Simulation summary

crystal; space group; functional; result; measured
BaPbSi2O6; Cmcm; r2SCAN+rVV10; "density 5.35 g/cm³; energy above competing phases -20 meV/atom; cohesive energy 6.07 eV/atom"; -
TlGaTe2; I4/mcm; r2SCAN+rVV10; "density 7.18 g/cm³; energy above competing phases -75 meV/atom; cohesive energy 3.04 eV/atom"; -
Tm2Co3Si (thulium cobalt silicide); P6_3/mmc; r2SCAN meta-GGA; "density 9.94 g/cm³; energy above competing phases 35 meV/atom; states at Fermi level 0.63 per eV per atom"; -
calcium tin oxide; Pnma; r2SCAN+U; "density 5.55 g/cm³; energy above competing phases -24 meV/atom"; density 5.572 g/cm³ (perovskite type, X-ray cell volume)